Calculations on MgCd2Te3 in C2 with GGA-PBEsol yield a conduction-band effective mass of 0.07 mₑ.